Within harmonic transition-state theory on RPBE//rev-vdW-DF2, scission of surface-bound CHCHCCCHO into surface-bound CCCHO and C2H2 on Mo(321) is found to have a 200 °C forward rate constant, log10(k/s⁻¹) of 8.0, a 300 °C forward rate constant, log10(k/s⁻¹) of 8.9, a 400 °C forward rate constant, log10(k/s⁻¹) of 9.5 and a log10 of the reverse reaction rate per site in s⁻¹ at unit coverages and 300 °C of 1.3.
Within harmonic transition-state theory on r2SCAN+rVV10//rev-vdW-DF2, the reaction Ti(N(CH3)2)2* → Ti(CH3NCH2)(N(CH3)2)* + H* on Si-terminated C54-TiSi2(111) (remark: the same calculation in rev-vdW-DF2 missed its lab check on barriers; the barrier may be too low, as DFT didn't follow the whole path) is found to have a 200 °C forward rate constant, log10(k/s⁻¹) of 3.7, a 300 °C forward rate constant, log10(k/s⁻¹) of 5.3, a 400 °C forward rate constant, log10(k/s⁻¹) of 6.4 and a log10 of the reverse reaction rate per site in s⁻¹ at unit coverages and 300 °C of 6.9.
Within harmonic transition-state theory on rev-vdW-DF2, the reaction Mo((CH3)3CN)2(N(CH3)2)2* → Mo((CH3)3CN)2(CH3NCH2)(N(CH3)2)* + H* on Si-terminated tetragonal MoSi2(112) (remark: this method missed its lab check on barriers; the surface itself rearranges; the barrier may be far too high, as the path may not begin at the reactant's lowest pose) is found to have a 200 °C forward rate constant, log10(k/s⁻¹) of -2.2, a 300 °C forward rate constant, log10(k/s⁻¹) of 0.2, a 400 °C forward rate constant, log10(k/s⁻¹) of 1.8, a log10 of the reverse reaction rate per site in s⁻¹ at unit coverages and 300 °C of -0.2 and a log10 of the reactive sticking coefficient at 300 °C of 0.0.
Within harmonic transition-state theory on r2SCAN+rVV10//rev-vdW-DF2, Ni(CH3C(O)CHC(CH2)O)(acac)* → Ni(acac)* + CH3C(O)CHC(CH2)O* on the Ni(111) surface (acac: acetylacetonate) (remark: the same calculation in rev-vdW-DF2 missed its lab check on barriers; its magnetic state may differ from rev-vdW-DF2's) is found to have a 200 °C forward rate constant, log10(k/s⁻¹) of 2.3, a 300 °C forward rate constant, log10(k/s⁻¹) of 4.2 and a 400 °C forward rate constant, log10(k/s⁻¹) of 5.6.
the reaction CHNH2* → CNH2* + H* on Ru(10-11) was studied in harmonic transition-state theory on rev-vdW-DF2 (remark: this method missed its lab check on barriers), where its 200 °C forward rate constant, log10(k/s⁻¹) equals 10.3, its 300 °C forward rate constant, log10(k/s⁻¹) equals 10.9, its 400 °C forward rate constant, log10(k/s⁻¹) equals 11.3 and its log10 of the reverse reaction rate per site in s⁻¹ at unit coverages and 300 °C equals 3.7.
the PtCl dissociation step (PtCl* → Pt* + Cl*) on PtSi(011) with Si termination in the b < a < c setting was studied in harmonic transition-state theory on rev-vdW-DF2 (remark: this method missed its lab check on barriers; an earlier saddle may be higher), where its 200 °C forward rate constant, log10(k/s⁻¹) equals 7.6, its 300 °C forward rate constant, log10(k/s⁻¹) equals 8.4, its 400 °C forward rate constant, log10(k/s⁻¹) equals 8.9 and its log10 of the reverse reaction rate per site in s⁻¹ at unit coverages and 300 °C equals 5.8.
the reaction CCHCHCHCO* → CCHCCHCO* + H* on Co(0001) was studied in harmonic transition-state theory on rev-vdW-DF2 (remark: this method missed its lab check on barriers), where its 200 °C forward rate constant, log10(k/s⁻¹) equals 8.6, its 300 °C forward rate constant, log10(k/s⁻¹) equals 9.4, its 400 °C forward rate constant, log10(k/s⁻¹) equals 10.0 and its log10 of the reverse reaction rate per site in s⁻¹ at unit coverages and 300 °C equals 8.7.
Within harmonic transition-state theory on RPBE//rev-vdW-DF2, the reaction HF* → F* + H* on Ir(211) precovered with 14.6 F per nm² (1.09 nm² cell) (remark: an adsorbed state may be short-lived; the layer has a lower arrangement that the search missed; the layer rearranges into a higher form than its reference, and a lower one may exist; only an estimate, as no saddle converged) is found to have a 200 °C forward rate constant, log10(k/s⁻¹) of -10.2, a 300 °C forward rate constant, log10(k/s⁻¹) of -6.5 and a 400 °C forward rate constant, log10(k/s⁻¹) of -4.0.
Within harmonic transition-state theory on rev-vdW-DF2, breakup of surface-bound P2 into 2 adsorbed P on TaSi2(10-12) terminated by Si (remark: this method missed its lab check on barriers; the surface itself rearranges) is found to have a 200 °C forward rate constant, log10(k/s⁻¹) of 6.6, a 300 °C forward rate constant, log10(k/s⁻¹) of 7.7 and a 400 °C forward rate constant, log10(k/s⁻¹) of 8.5.
AlH(CH3)2Cl* + Rh(CO)2* → Rh(CH3)(CO)2* + AlH(CH3)Cl* on RhAl(110) (Al/Rh termination) was studied in harmonic transition-state theory on r2SCAN+rVV10//rev-vdW-DF2 (remark: the same calculation in rev-vdW-DF2 missed its lab check on barriers; a bond is so stretched that an adsorbate may be little more than its pieces; the barrier may be far too high, as the path may not begin at the reactant's lowest pose), where its log₁₀(k1/s⁻¹), forward step, per site with θ = 1 for each adsorbed reactant, T = 200 °C equals -1.7, its log₁₀(k1/s⁻¹), forward step, per site with θ = 1 for each adsorbed reactant, T = 300 °C equals 0.7 and its log₁₀(k1/s⁻¹), forward step, per site with θ = 1 for each adsorbed reactant, T = 400 °C equals 2.4.
Within harmonic transition-state theory on RPBE//rev-vdW-DF2, CHC(ads) → CH(ads) + C(ads) on Al-terminated RuAl(100) is found to have a 200 °C forward rate constant, log10(k/s⁻¹) of -5.9, a 300 °C forward rate constant, log10(k/s⁻¹) of -2.6, a 400 °C forward rate constant, log10(k/s⁻¹) of -0.3 and a log10 of the reverse reaction rate per site in s⁻¹ at unit coverages and 300 °C of 4.1.
the reaction SiH3SiHSiH3* → SiH3SiH* + SiH3* on Si-terminated IrSi(011) (axes b < a < c) was studied in harmonic transition-state theory on r2SCAN+rVV10//rev-vdW-DF2 (remark: the same calculation in rev-vdW-DF2 missed its lab check on barriers; an adsorbate has partly split), where its 200 °C forward rate constant, log10(k/s⁻¹) equals 8.9, its 300 °C forward rate constant, log10(k/s⁻¹) equals 9.5 and its 400 °C forward rate constant, log10(k/s⁻¹) equals 9.9.
Within harmonic transition-state theory on optB88-vdW//rev-vdW-DF2, *C2H5 → *CH3CH + *H over Rh(111) (remark: the same calculation in rev-vdW-DF2 missed its lab check on barriers) is found to have a 200 °C forward rate constant, log10(k/s⁻¹) of 9.3, a 300 °C forward rate constant, log10(k/s⁻¹) of 9.9, a 400 °C forward rate constant, log10(k/s⁻¹) of 10.3 and a log10 of the reverse reaction rate per site in s⁻¹ at unit coverages and 300 °C of 7.5.
Within harmonic transition-state theory on rev-vdW-DF2, the reaction Ni(CH3N(CH3)CHCH(CH3)O)(dmap)* → Ni(dmap)* + CH3N(CH3)CHCH(CH3)O* on Si-terminated NiSi2(111) (dmap: 1-dimethylamino-2-propoxide) (remark: this method missed its lab check on barriers; an earlier saddle may be higher) is found to have a 200 °C forward rate constant, log10(k/s⁻¹) of 13.0, a 300 °C forward rate constant, log10(k/s⁻¹) of 13.1, a 400 °C forward rate constant, log10(k/s⁻¹) of 13.1 and a log10 of the reverse reaction rate per site in s⁻¹ at unit coverages and 300 °C of 0.4.
Within harmonic transition-state theory on rev-vdW-DF2, the reaction TiCpCl* → TiCl* + (Cp)* on Si-terminated TiSi(210) (axes b < c < a) (remark: this method missed its lab check on barriers; DFT didn't follow the whole path) is found to have a 200 °C forward rate constant, log10(k/s⁻¹) of -4.7, a 300 °C forward rate constant, log10(k/s⁻¹) of -1.5, a 400 °C forward rate constant, log10(k/s⁻¹) of 0.7 and a log10 of the reverse reaction rate per site in s⁻¹ at unit coverages and 300 °C of 10.7.
the reaction Ti(CH3CH(CH2)CH3)CpCl2* + H* → TiCpCl2* + CH3CH(CH3)CH3* on Al-terminated γ-TiAl(110) was studied in harmonic transition-state theory on rev-vdW-DF2 (remark: this method missed its lab check on barriers; the barrier may be far too high, as the path may not begin at the reactant's lowest pose), where its log₁₀(k1/s⁻¹), forward step, per site with θ = 1 for each adsorbed reactant, T = 200 °C equals -1.6, its log₁₀(k1/s⁻¹), forward step, per site with θ = 1 for each adsorbed reactant, T = 300 °C equals 1.1, its log₁₀(k1/s⁻¹), forward step, per site with θ = 1 for each adsorbed reactant, T = 400 °C equals 2.9 and its log10 of the reverse reaction rate per site in s⁻¹ at unit coverages and 300 °C equals -7.0.